Computed values

NbCuSn (P63/mmc) | r2SCAN-L | formation energy 0.04 eV/atom
tetragonal Hf1 Ru2 Sb2 Zr1 (P-4m2) | PBEsol+DMFT | largest lasting moment of a d shell in the paramagnet 0.124 μB | largest instantaneous moment of a d shell 1.445 μB | mass enhancement of the quasiparticles 1.073
cubic Al1 Co2 Mn1 (Fm-3m) | OFR2 | density of states within about 0.2 eV of the Fermi level 0.500 states/eV per atom | mean Fermi velocity 1.784 10⁵ m/s | spin polarisation near the Fermi level 81.36 % | largest spin moment on one atom 2.672 μB
tetragonal N3 Sn2 Y1 (I4/mmm) | rev-vdW-DF2 | formation energy -0.36 eV/atom